First-principles data

Compound	Symmetry	Theory	Electron band mass [m0]
ordered Hf0.75Zr0.25Se2	R-3m	v2-sregTM	0.41